Calculated properties

Ni2GeSi (P21) was studied in DFT-LDA, where its shortest distance between two atoms equals 2.321 Å.

yttrium niobate (YNbO4) (P2/c, No. 13) was studied in DFT (PBE), where its shortest distance between two atoms equals 1.866 Å.

PtPdGeSi (P2_1/m, No. 11) was studied in DFT (PBEsol), where its shortest distance between two atoms equals 2.412 Å.

Within DFT (PBEsol), RbK5Cl6 (C2/m, No. 12) is found to have a shortest distance between two atoms of 3.070 Å.

Within DFT (PBEsol), Al6As3SbP2 (Cm, No. 8) is found to have a shortest distance between two atoms of 2.377 Å.

Within DFT-LDA, CdZnSb3I (Cc, No. 9) is found to have a shortest distance between two atoms of 2.618 Å.

FeCo3 (P2/m) was studied in DFT (PBEsol), where its shortest distance between two atoms equals 2.436 Å.

wolframite-type magnesium tungstate was studied in DFT (PBEsol), where its shortest distance between two atoms equals 1.804 Å.

Al2InGa3Sb6 (Cm, No. 8) was studied in DFT (r2SCAN), where its shortest distance between two atoms equals 2.653 Å.

InGaS3 (Cm, No. 8) was studied in DFT (PBE), where its shortest distance between two atoms equals 2.240 Å.

Within DFT (PBE), Fe3Ni2 (C2/m) is found to have a shortest distance between two atoms of 2.436 Å.

TiNbSi4 (P2_1/m, No. 11) was studied in DFT (PBEsol), where its shortest distance between two atoms equals 2.410 Å.

Ga6P3Sb2As (C2, No. 5) was studied in DFT (r2SCAN), where its shortest distance between two atoms equals 2.391 Å.

Within DFT (PBE), AlBN2 (Cm, No. 8) is found to have a shortest distance between two atoms of 1.493 Å.

Within DFT (PBE), Nb2W2Mo (C2/m, No. 12) is found to have a shortest distance between two atoms of 2.761 Å.

Within DFT (PBE), SnGe2STe2 (Cm, No. 8) is found to have a shortest distance between two atoms of 2.513 Å.

Within DFT (PBEsol), GeSiN2O (P2_1, No. 4) is found to have a shortest distance between two atoms of 1.634 Å.

Within DFT (PBEsol), IrBi2 (P2_1/c, No. 14) is found to have a shortest distance between two atoms of 2.692 Å.

Ru2PtNi (C2/m, No. 12) was studied in DFT (PBE), where its shortest distance between two atoms equals 2.582 Å.

Within DFT (PBEsol), indium monotelluride (InTe) (C2/m, No. 12) is found to have a shortest distance between two atoms of 2.824 Å.

Within DFT (PBE), Hf2TaNbC4 (C2/m) is found to have a shortest distance between two atoms of 2.248 Å.

Sc3In2AlN6 (C2/m, No. 12) was studied in DFT (PBE), where its shortest distance between two atoms equals 2.141 Å.

the chalcopyrite AGSe(110) surface (6.3 Å thick film) was studied in DFT (PBEsol) (remark: doubtful), where its shortest distance between two atoms equals 2.314 Å.

The (001) surface of simple cubic Ge (Pm-3m) (16.3 Å film) was studied in DFT (PBE), where its shortest distance between two atoms equals 2.623 Å.

AlBNP (Cm, No. 8) was studied in DFT (PBEsol), where its shortest distance between two atoms equals 1.560 Å.

Within DFT (PBEsol), GaAlS3 (C2/m) is found to have a shortest distance between two atoms of 2.234 Å.

LiCo2GaO4 (C2/m, No. 12) was studied in DFT (PBEsol), where its shortest distance between two atoms equals 1.887 Å.

Within DFT (PBE), Pb5S4Se (C2/m, No. 12) is found to have a shortest distance between two atoms of 2.990 Å.

Ca2WN2 (C2/m) was studied in DFT (PBE), where its shortest distance between two atoms equals 1.884 Å.

Ag3O4 (P21/c) was studied in DFT (PBEsol), where its shortest distance between two atoms equals 2.025 Å.

Within DFT (PBEsol), TiVGeSi3 (C2, No. 5) is found to have a shortest distance between two atoms of 2.492 Å.

YScIn2N4 (Cm) was studied in DFT (PBEsol), where its shortest distance between two atoms equals 2.218 Å.